DFT results

formula & space group & case & method & remark & result \\
\hline
Tb-Fe-Al compound TbFe4Al8 & I4/mmm, No. 139 & neutral aluminum-on-iron antisite defect (Al_{Fe}), 26-atom supercell & DFT-PBEsol & - & mean radial shift ⟨Δr⟩ of the defect's first neighbours (negative if inward) 0.074 Å; largest displacement of a host atom 0.126 Å \\
Pt12CoNi2 & I4/m & - & SevenNet-l3i5 (machine-learned potential) & - & Debye temperature ΘD from the average sound velocity 263.8 K \\
HfZr4Se10 & C2/m & sheet, 1 layer & rVV10 & - & EA 5.20 eV \\
GaIn5TeSe5 & Cm, No. 8 & freestanding sheet, 1 ML & HISS & - & calculated band gap Eg 2.46 eV \\
ordered In0.5Ga0.5P & R-3m, No. 166 & (11-20) surface plane, film thickness 9.9 Å & DFT-PBEsol & - & EA 4.19 eV \\
In3PAs2 & Imm2, No. 44 & (100) surface plane, film thickness 4.3 Å & DFT (r2SCAN) & - & E_vac − E_VBM 5.42 eV \\
Ba2CaMnO6 (barium calcium manganese oxide) & Fm-3m, No. 225 & iron-for-manganese substitution (Fe_{Mn}), 1 in every 4 substituted & hybrid DFT (HSE06) & - & net spin magnetic moment per cell 5.01 μ_B; maximum spin magnetic moment on a single atom 2.820 μ_B \\
Au2Ag6Sb & - & (010) film, about 13 Å thick (on the ordered crystal's own axes), with Mg for the outermost Ag & DFT-PBEsol & - & vacuum work function 3.43 eV \\
Li2Ag2TiS4 (lithium silver titanium sulfide) & I-42m, No. 121 & - & r²SCAN+D3(BJ)-ATM & - & calculated largest energy gap near the Fermi level 1.768 eV; calculated energy separation between the highest filled and lowest empty states 1.768 eV \\
AlV2C MAX phase & P6_3/mmc, No. 194 & iridium-for-vanadium substitution (Ir_{V}), 1 in every 16 substituted & optPBE-vdW & - & DOS near EF (about ±0.4 eV) 0.607 states/eV per atom \\
Pb7S5Se2 & R-3m, No. 166 & neutral lead-site vacancy (V_{Pb}) (site 3 of 4), 42-atom supercell & DFT (r2SCAN) & - & mean radial shift ⟨Δr⟩ of the defect's first neighbours (negative if inward) 0.133 Å; largest displacement of a host atom 0.145 Å \\
AgAl3As2Te2 & P-4m2 & - & DFT-PBEsol & - & average electron effective mass 0.38 m₀ \\
Hf-Nb-Ir compound Hf2NbIr9 & P-3m1, No. 164 & - & hybrid DFT (HSE06) & - & cell volume per atom 15.0 Å³/atom \\
CsRbY2Se4 (cesium rubidium yttrium selenide) & P-6m2, No. 187 & - & SevenNet-0 (machine-learned potential) & - & incompressibility 33 GPa \\
Al4GaP4Sb & C2, No. 5 & - & M08-SO & - & calculated band gap Eg 2.95 eV \\
Li4NaNBr2 & R-3m, No. 166 & - & DFT-PBEsol & - & minimum optical phonon frequency ω_min at the Γ point (imaginary modes negative) 68.95 cm^-1 \\
FeCoTe4 & P2/m & sheet, 1 layer & rVV10 & doubtful & spin polarization ratio near the Fermi energy -39.05 % \\
Pt2ZrS2Te4 & P3m1, No. 156 & iodine-for-sulfur substitution (I_{S}) (site 2 of 2), 1 in every 8 substituted & rev-vdW-DF2 & - & energy of substitution 0.41 eV \\
MgCu2P2O8 & C2 & neutral Cu vacancy (site 1 of 2), 52-atom cell & hybrid DFT (HSE06) & doubtful: the moment doesn't fit the electron count, so bands are partly filled on this k-mesh & calculated largest energy gap near the Fermi level 1.937 eV; calculated energy separation between the highest filled and lowest empty states 0.000 eV; net spin magnetic moment per cell 5.5 μ_B; maximum spin magnetic moment on a single atom 0.827 μ_B \\
SnGe2Si7 & P1 & - & DFT (r2SCAN) & - & lattice parameter along the a axis 3.950 Å; b-axis length 5.597 Å; lattice parameter c 10.46 Å \\
Ce3CoAlS7 (cerium cobalt aluminum sulfide) & P6_3, No. 173 & neutral fluorine at an interstitial site (F_{i}), 24-atom supercell & optB88-vdW+SOC & - & DOS near EF (about ±0.4 eV) 1.606 states/eV per atom; net spin magnetic moment per cell 6.706 μ_B; maximum spin magnetic moment on a single atom 1.266 μ_B; maximum absolute m_orb over all atomic sites 0.649 μ_B \\
GaNb4C2P & P-6m2, No. 187 & (11-20) surface plane, film thickness 8.0 Å & DFT (r2SCAN) & - & specific surface energy 2.56 J/m2 \\
Sr2ZnNBi & P2_1/m, No. 11 & (010) surface plane, film thickness 6.3 Å & hybrid DFT (HSE06) & doubtful & EA 2.77 eV \\
ordered Hf0.5Ti1.5Ga & Pmc2_1, No. 26 & neutral titanium-on-gallium antisite defect (Ti_{Ga}) (next to 1 Hf and 8 Ti), 24-atom supercell & DFT (r2SCAN) & - & DOS near EF (about ±0.4 eV) 1.076 states/eV per atom \\
Sr-åkermanite (MgSr2Si2O7) & - & lanthanum-for-strontium substitution (La_{Sr}), 1 in every 8 substituted & DFT (r2SCAN) & - & lattice parameter along the a axis 8.050 Å; lattice parameter c 5.145 Å; mean dopant–neighbour distance over the 8 closest atoms 2.600 Å; change in cell volume per atom 0.558 % \\
K2Li2RhO4 (potassium lithium rhodium oxide) & C2/m, No. 12 & - & optB88-vdW & doubtful: it includes the strain energy of another functional's geometry & heat of formation -1.68 eV per atom \\
CdAlSbSe & R3m & (11-20) surface, 10.8 Å film & DFT (r2SCAN) & - & EA 3.84 eV \\
Rb3KH4 & Pm-3m & neutral K vacancy, 32-atom cell, from the pure elements & hybrid DFT (HSE06) & doubtful: it includes the strain energy of another functional's geometry & formation energy 3.32 eV \\
IrNi3Se8 (iridium nickel selenide) & - & freestanding sheet & DFT-PBEsol & - & DOS near EF (about ±0.4 eV) 0.514 states/eV per atom \\
LaZrPd2Sb2 & - & (11-20) film, about 9 Å thick (on the ordered crystal's own axes), with Ce for the outermost La & DFT-PBEsol & - & DOS near EF (about ±0.2 eV) 1.340 states/eV per atom; spin polarization ratio near the Fermi energy 48.09 %; maximum spin magnetic moment on a single atom 0.993 μ_B \\
AgBSe2 & - & neutral Ag-on-Se antisite (3-fold site) in a sheet, 32-atom cell & DFT (r2SCAN) & doubtful & EA 4.07 eV \\
ordered Al2Se0.5S2.5 & Cm, No. 8 & - & PET-OMat-S+D3(BJ) (machine-learned potential) & - & cell volume per atom 19.8 Å³/atom \\